Simulation summary

Calculations on the isolated neutral La–Lu diatomic system (energetically most favorable electronic state identified) with scalar-relativistic r²SCAN yield an energy of the highest occupied orbital at an internuclear distance of 0.9 Å of -3.79 eV, an energy of the highest occupied orbital at an internuclear distance of 1 Å of -3.57 eV, an energy of the highest occupied orbital at an internuclear distance of 1.1 Å of -3.48 eV, an energy of the highest occupied orbital at an internuclear distance of 1.2 Å of -3.49 eV, an energy of the highest occupied orbital at an internuclear distance of 1.3 Å of -3.30 eV and an energy of the highest occupied orbital at an internuclear distance of 1.4 Å of -3.47 eV. Calculations on the isolated neutral Ne–Rb diatomic system (energetically most favorable electronic state identified) with scalar-relativistic r²SCAN yield an energy of the highest occupied orbital at an internuclear distance of 3 Å of -2.41 eV. With scalar-relativistic r²SCAN, we obtain for the isolated neutral Ag–Hg diatomic system (energetically most favorable electronic state identified) an energy of the highest occupied orbital at an internuclear distance of 0.9 Å of -5.57 eV, an energy of the highest occupied orbital at an internuclear distance of 1 Å of -6.29 eV, an energy of the highest occupied orbital at an internuclear distance of 1.1 Å of -5.54 eV, an energy of the highest occupied orbital at an internuclear distance of 1.2 Å of -5.52 eV, an energy of the highest occupied orbital at an internuclear distance of 1.3 Å of -4.27 eV and an energy of the highest occupied orbital at an internuclear distance of 1.4 Å of -3.58 eV. Calculations on the isolated neutral Ti–V diatomic system (energetically most favorable electronic state identified) with scalar-relativistic r²SCAN yield an energy of the highest occupied orbital at an internuclear distance of 1.1 Å of -2.89 eV, an energy of the highest occupied orbital at an internuclear distance of 1.2 Å of -2.28 eV, an energy of the highest occupied orbital at an internuclear distance of 1.3 Å of -1.92 eV, an energy of the highest occupied orbital at an internuclear distance of 1.4 Å of -3.01 eV, an energy of the highest occupied orbital at an internuclear distance of 1.5 Å of -3.31 eV and an energy of the highest occupied orbital at an internuclear distance of 1.6 Å of -3.54 eV. With scalar-relativistic r²SCAN, we obtain for the isolated neutral P–Fe diatomic system (energetically most favorable electronic state identified) an energy of the highest occupied orbital at an internuclear distance of 1.1 Å of -3.79 eV, an energy of the highest occupied orbital at an internuclear distance of 1.2 Å of -4.13 eV, an energy of the highest occupied orbital at an internuclear distance of 1.3 Å of -4.43 eV, an energy of the highest occupied orbital at an internuclear distance of 1.4 Å of -4.57 eV, an energy of the highest occupied orbital at an internuclear distance of 1.5 Å of -4.63 eV and an energy of the highest occupied orbital at an internuclear distance of 1.6 Å of -4.66 eV. Calculations on an isolated pair of neutral O and Te atoms (lowest electronic state found) with scalar-relativistic r²SCAN yield an energy of the highest occupied orbital at an internuclear distance of 0.5 Å of -3.65 eV, an energy of the highest occupied orbital at an internuclear distance of 0.6 Å of -3.23 eV, an energy of the highest occupied orbital at an internuclear distance of 0.7 Å of -4.13 eV, an energy of the highest occupied orbital at an internuclear distance of 0.8 Å of -4.34 eV, an energy of the highest occupied orbital at an internuclear distance of 0.9 Å of -3.87 eV and an energy of the highest occupied orbital at an internuclear distance of 1 Å of -4.90 eV. With scalar-relativistic r²SCAN, we obtain for the isolated neutral Ta–Bi diatomic system (energetically most favorable electronic state identified) an energy of the highest occupied orbital at an internuclear distance of 0.45 Å of -3.40 eV, an energy of the highest occupied orbital at an internuclear distance of 0.5 Å of -4.46 eV, an energy of the highest occupied orbital at an internuclear distance of 0.6 Å of -4.82 eV, an energy of the highest occupied orbital at an internuclear distance of 0.7 Å of -5.41 eV, an energy of the highest occupied orbital at an internuclear distance of 0.8 Å of -5.34 eV and an energy of the highest occupied orbital at an internuclear distance of 0.9 Å of -5.01 eV. Calculations on the isolated neutral Si–Au diatomic system (energetically most favorable electronic state identified) with scalar-relativistic r²SCAN yield an energy of the highest occupied orbital at an internuclear distance of 1.2 Å of -4.74 eV, an energy of the highest occupied orbital at an internuclear distance of 1.3 Å of -4.51 eV, an energy of the highest occupied orbital at an internuclear distance of 1.4 Å of -4.39 eV, an energy of the highest occupied orbital at an internuclear distance of 1.5 Å of -4.33 eV, an energy of the highest occupied orbital at an internuclear distance of 1.6 Å of -4.31 eV and an energy of the highest occupied orbital at an internuclear distance of 1.8 Å of -4.34 eV. With scalar-relativistic r²SCAN, we obtain for the isolated neutral Mn–I diatomic system (energetically most favorable electronic state identified) an energy of the highest occupied orbital at an internuclear distance of 0.3 Å of -5.20 eV, an energy of the highest occupied orbital at an internuclear distance of 0.35 Å of -4.67 eV, an energy of the highest occupied orbital at an internuclear distance of 0.4 Å of -5.74 eV, an energy of the highest occupied orbital at an internuclear distance of 0.45 Å of -5.95 eV, an energy of the highest occupied orbital at an internuclear distance of 0.5 Å of -5.13 eV and an energy of the highest occupied orbital at an internuclear distance of 0.6 Å of -4.83 eV. Calculations on the isolated neutral Cd–Ba diatomic system (energetically most favorable electronic state identified) with scalar-relativistic r²SCAN yield an energy of the highest occupied orbital at an internuclear distance of 0.35 Å of -2.48 eV, an energy of the highest occupied orbital at an internuclear distance of 0.4 Å of -3.07 eV, an energy of the highest occupied orbital at an internuclear distance of 0.45 Å of -5.60 eV, an energy of the highest occupied orbital at an internuclear distance of 0.5 Å of -5.96 eV, an energy of the highest occupied orbital at an internuclear distance of 0.6 Å of -4.99 eV and an energy of the highest occupied orbital at an internuclear distance of 0.7 Å of -3.62 eV. Calculations on the isolated neutral Co–Ir diatomic system (energetically most favorable electronic state identified) with scalar-relativistic r²SCAN yield an energy of the highest occupied orbital at an internuclear distance of 0.8 Å of -4.73 eV, an energy of the highest occupied orbital at an internuclear distance of 0.9 Å of -4.63 eV, an energy of the highest occupied orbital at an internuclear distance of 1 Å of -4.48 eV, an energy of the highest occupied orbital at an internuclear distance of 1.1 Å of -4.26 eV, an energy of the highest occupied orbital at an internuclear distance of 1.2 Å of -4.33 eV and an energy of the highest occupied orbital at an internuclear distance of 1.3 Å of -4.26 eV. With scalar-relativistic r²SCAN, we obtain for an isolated pair of neutral Ti and Rh atoms (lowest electronic state found) an energy of the highest occupied orbital at an internuclear distance of 1.2 Å of -3.18 eV, an energy of the highest occupied orbital at an internuclear distance of 1.3 Å of -3.10 eV, an energy of the highest occupied orbital at an internuclear distance of 1.4 Å of -3.02 eV, an energy of the highest occupied orbital at an internuclear distance of 1.5 Å of -2.94 eV, an energy of the highest occupied orbital at an internuclear distance of 1.6 Å of -2.62 eV and an energy of the highest occupied orbital at an internuclear distance of 1.8 Å of -3.13 eV. With scalar-relativistic r²SCAN, we obtain for an isolated pair of neutral Ga and Te atoms (lowest electronic state found) an energy of the highest occupied orbital at an internuclear distance of 1.4 Å of -4.45 eV, an energy of the highest occupied orbital at an internuclear distance of 1.5 Å of -4.81 eV, an energy of the highest occupied orbital at an internuclear distance of 1.6 Å of -5.13 eV, an energy of the highest occupied orbital at an internuclear distance of 1.8 Å of -5.65 eV, an energy of the highest occupied orbital at an internuclear distance of 2 Å of -6.04 eV and an energy of the highest occupied orbital at an internuclear distance of 2.2 Å of -6.08 eV. Calculations on the isolated neutral B–Si diatomic system (energetically most favorable electronic state identified) with scalar-relativistic r²SCAN yield an energy of the highest occupied orbital at an internuclear distance of 0.3 Å of -7.36 eV, an energy of the highest occupied orbital at an internuclear distance of 0.35 Å of -7.32 eV, an energy of the highest occupied orbital at an internuclear distance of 0.4 Å of -7.40 eV, an energy of the highest occupied orbital at an internuclear distance of 0.45 Å of -7.55 eV, an energy of the highest occupied orbital at an internuclear distance of 0.5 Å of -7.76 eV and an energy of the highest occupied orbital at an internuclear distance of 0.6 Å of -7.53 eV. With scalar-relativistic r²SCAN, we obtain for the isolated neutral Be–In diatomic system (energetically most favorable electronic state identified) an energy of the highest occupied orbital at an internuclear distance of 1.5 Å of -5.07 eV, an energy of the highest occupied orbital at an internuclear distance of 1.6 Å of -4.90 eV, an energy of the highest occupied orbital at an internuclear distance of 1.8 Å of -4.61 eV, an energy of the highest occupied orbital at an internuclear distance of 2 Å of -4.30 eV, an energy of the highest occupied orbital at an internuclear distance of 2.2 Å of -4.04 eV and an energy of the highest occupied orbital at an internuclear distance of 2.4 Å of -3.83 eV. Calculations on the isolated neutral Ag–Lu diatomic system (energetically most favorable electronic state identified) with scalar-relativistic r²SCAN yield an energy of the highest occupied orbital at an internuclear distance of 0.4 Å of -3.18 eV, an energy of the highest occupied orbital at an internuclear distance of 0.45 Å of -3.87 eV, an energy of the highest occupied orbital at an internuclear distance of 0.5 Å of -3.72 eV, an energy of the highest occupied orbital at an internuclear distance of 0.6 Å of -2.86 eV, an energy of the highest occupied orbital at an internuclear distance of 0.7 Å of -3.77 eV and an energy of the highest occupied orbital at an internuclear distance of 0.8 Å of -4.32 eV. With scalar-relativistic r²SCAN, we obtain for an isolated pair of neutral P and Cs atoms (lowest electronic state found) an energy of the highest occupied orbital at an internuclear distance of 0.25 Å of -2.61 eV, an energy of the highest occupied orbital at an internuclear distance of 0.3 Å of -3.36 eV, an energy of the highest occupied orbital at an internuclear distance of 0.35 Å of -2.71 eV, an energy of the highest occupied orbital at an internuclear distance of 0.4 Å of -2.90 eV, an energy of the highest occupied orbital at an internuclear distance of 0.45 Å of -3.04 eV and an energy of the highest occupied orbital at an internuclear distance of 0.5 Å of -3.13 eV. Calculations on the isolated neutral Cs–Os diatomic system (energetically most favorable electronic state identified) with scalar-relativistic r²SCAN yield an energy of the highest occupied orbital at an internuclear distance of 1.5 Å of -4.56 eV, an energy of the highest occupied orbital at an internuclear distance of 1.6 Å of -4.67 eV, an energy of the highest occupied orbital at an internuclear distance of 1.8 Å of -4.10 eV, an energy of the highest occupied orbital at an internuclear distance of 2 Å of -3.49 eV, an energy of the highest occupied orbital at an internuclear distance of 2.2 Å of -3.80 eV and an energy of the highest occupied orbital at an internuclear distance of 2.4 Å of -3.76 eV. Calculations on the isolated neutral Fe–Ru diatomic system (energetically most favorable electronic state identified) with scalar-relativistic r²SCAN yield an energy of the highest occupied orbital at an internuclear distance of 0.6 Å of -3.79 eV, an energy of the highest occupied orbital at an internuclear distance of 0.7 Å of -4.29 eV, an energy of the highest occupied orbital at an internuclear distance of 0.8 Å of -4.37 eV, an energy of the highest occupied orbital at an internuclear distance of 0.9 Å of -4.46 eV, an energy of the highest occupied orbital at an internuclear distance of 1 Å of -3.59 eV and an energy of the highest occupied orbital at an internuclear distance of 1.1 Å of -3.50 eV. With scalar-relativistic r²SCAN, we obtain for the isolated neutral S–Re diatomic system (energetically most favorable electronic state identified) an energy of the highest occupied orbital at an internuclear distance of 0.25 Å of -3.80 eV, an energy of the highest occupied orbital at an internuclear distance of 0.3 Å of -4.52 eV, an energy of the highest occupied orbital at an internuclear distance of 0.35 Å of -4.57 eV, an energy of the highest occupied orbital at an internuclear distance of 0.4 Å of -4.05 eV, an energy of the highest occupied orbital at an internuclear distance of 0.45 Å of -3.99 eV and an energy of the highest occupied orbital at an internuclear distance of 0.5 Å of -4.19 eV. Calculations on an isolated pair of neutral Mg and Sb atoms (lowest electronic state found) with scalar-relativistic r²SCAN yield an energy of the highest occupied orbital at an internuclear distance of 2 Å of -4.58 eV, an energy of the highest occupied orbital at an internuclear distance of 2.2 Å of -4.32 eV, an energy of the highest occupied orbital at an internuclear distance of 2.4 Å of -4.12 eV and an energy of the highest occupied orbital at an internuclear distance of 2.6 Å of -4.14 eV. Calculations on the isolated neutral Ge–Pt diatomic system (energetically most favorable electronic state identified) with scalar-relativistic r²SCAN yield an energy of the highest occupied orbital at an internuclear distance of 1.4 Å of -5.00 eV, an energy of the highest occupied orbital at an internuclear distance of 1.5 Å of -5.22 eV, an energy of the highest occupied orbital at an internuclear distance of 1.6 Å of -5.38 eV, an energy of the highest occupied orbital at an internuclear distance of 1.8 Å of -5.54 eV and an energy of the highest occupied orbital at an internuclear distance of 2 Å of -5.52 eV. With scalar-relativistic r²SCAN, we obtain for the isolated neutral H–Hf diatomic system (energetically most favorable electronic state identified) an energy of the highest occupied orbital at an internuclear distance of 0.7 Å of -3.82 eV, an energy of the highest occupied orbital at an internuclear distance of 0.8 Å of -3.66 eV, an energy of the highest occupied orbital at an internuclear distance of 0.9 Å of -3.53 eV, an energy of the highest occupied orbital at an internuclear distance of 1 Å of -3.43 eV, an energy of the highest occupied orbital at an internuclear distance of 1.1 Å of -3.37 eV and an energy of the highest occupied orbital at an internuclear distance of 1.2 Å of -3.35 eV. With scalar-relativistic r²SCAN, we obtain for the isolated neutral Kr–Ba diatomic system (energetically most favorable electronic state identified) an energy of the highest occupied orbital at an internuclear distance of 0.8 Å of -2.75 eV, an energy of the highest occupied orbital at an internuclear distance of 0.9 Å of -2.40 eV, an energy of the highest occupied orbital at an internuclear distance of 1 Å of -2.00 eV, an energy of the highest occupied orbital at an internuclear distance of 1.1 Å of -1.68 eV, an energy of the highest occupied orbital at an internuclear distance of 1.2 Å of -2.50 eV and an energy of the highest occupied orbital at an internuclear distance of 1.3 Å of -2.92 eV. Calculations on the isolated neutral Ti–Tl diatomic system (energetically most favorable electronic state identified) with scalar-relativistic r²SCAN yield an energy of the highest occupied orbital at an internuclear distance of 2.2 Å of -3.71 eV and an energy of the highest occupied orbital at an internuclear distance of 2.4 Å of -3.66 eV. With scalar-relativistic r²SCAN, we obtain for the isolated neutral Si–Ga diatomic system (energetically most favorable electronic state identified) an energy of the highest occupied orbital at an internuclear distance of 0.2 Å of -4.00 eV, an energy of the highest occupied orbital at an internuclear distance of 0.25 Å of -3.68 eV, an energy of the highest occupied orbital at an internuclear distance of 0.3 Å of -2.87 eV, an energy of the highest occupied orbital at an internuclear distance of 0.35 Å of -1.77 eV, an energy of the highest occupied orbital at an internuclear distance of 0.4 Å of -2.25 eV and an energy of the highest occupied orbital at an internuclear distance of 0.45 Å of -2.50 eV. With scalar-relativistic r²SCAN, we obtain for the isolated neutral Ar–Tc diatomic system (energetically most favorable electronic state identified) an energy of the highest occupied orbital at an internuclear distance of 0.25 Å of -5.22 eV, an energy of the highest occupied orbital at an internuclear distance of 0.3 Å of -4.95 eV, an energy of the highest occupied orbital at an internuclear distance of 0.35 Å of -4.89 eV, an energy of the highest occupied orbital at an internuclear distance of 0.4 Å of -4.21 eV, an energy of the highest occupied orbital at an internuclear distance of 0.45 Å of -4.80 eV and an energy of the highest occupied orbital at an internuclear distance of 0.5 Å of -5.44 eV. Calculations on the isolated neutral K–Ni diatomic system (energetically most favorable electronic state identified) with scalar-relativistic r²SCAN yield an energy of the highest occupied orbital at an internuclear distance of 0.2 Å of -4.57 eV, an energy of the highest occupied orbital at an internuclear distance of 0.25 Å of -3.20 eV, an energy of the highest occupied orbital at an internuclear distance of 0.3 Å of -3.87 eV, an energy of the highest occupied orbital at an internuclear distance of 0.35 Å of -3.51 eV, an energy of the highest occupied orbital at an internuclear distance of 0.4 Å of -3.23 eV and an energy of the highest occupied orbital at an internuclear distance of 0.45 Å of -3.95 eV. With scalar-relativistic r²SCAN, we obtain for the isolated neutral Sb–Lu diatomic system (energetically most favorable electronic state identified) an energy of the highest occupied orbital at an internuclear distance of 0.4 Å of -4.83 eV, an energy of the highest occupied orbital at an internuclear distance of 0.45 Å of -4.39 eV, an energy of the highest occupied orbital at an internuclear distance of 0.5 Å of -4.10 eV, an energy of the highest occupied orbital at an internuclear distance of 0.6 Å of -4.39 eV, an energy of the highest occupied orbital at an internuclear distance of 0.7 Å of -4.47 eV and an energy of the highest occupied orbital at an internuclear distance of 0.8 Å of -4.91 eV. Calculations on the isolated neutral Mg–Mo diatomic system (energetically most favorable electronic state identified) with scalar-relativistic r²SCAN yield an energy of the highest occupied orbital at an internuclear distance of 0.2 Å of -3.04 eV, an energy of the highest occupied orbital at an internuclear distance of 0.25 Å of -3.09 eV, an energy of the highest occupied orbital at an internuclear distance of 0.3 Å of -3.60 eV, an energy of the highest occupied orbital at an internuclear distance of 0.35 Å of -3.54 eV, an energy of the highest occupied orbital at an internuclear distance of 0.4 Å of -3.28 eV and an energy of the highest occupied orbital at an internuclear distance of 0.45 Å of -3.87 eV. Calculations on the isolated neutral K–Cr diatomic system (energetically most favorable electronic state identified) with scalar-relativistic r²SCAN yield an energy of the highest occupied orbital at an internuclear distance of 0.2 Å of -3.56 eV, an energy of the highest occupied orbital at an internuclear distance of 0.25 Å of -5.30 eV, an energy of the highest occupied orbital at an internuclear distance of 0.3 Å of -4.67 eV, an energy of the highest occupied orbital at an internuclear distance of 0.35 Å of -4.17 eV, an energy of the highest occupied orbital at an internuclear distance of 0.4 Å of -3.42 eV and an energy of the highest occupied orbital at an internuclear distance of 0.45 Å of -3.38 eV. Calculations on an isolated pair of neutral Ni and Se atoms (lowest electronic state found) with scalar-relativistic r²SCAN yield an energy of the highest occupied orbital at an internuclear distance of 0.25 Å of -6.87 eV, an energy of the highest occupied orbital at an internuclear distance of 0.3 Å of -6.85 eV, an energy of the highest occupied orbital at an internuclear distance of 0.35 Å of -4.29 eV, an energy of the highest occupied orbital at an internuclear distance of 0.4 Å of -4.01 eV, an energy of the highest occupied orbital at an internuclear distance of 0.45 Å of -3.85 eV and an energy of the highest occupied orbital at an internuclear distance of 0.5 Å of -3.18 eV.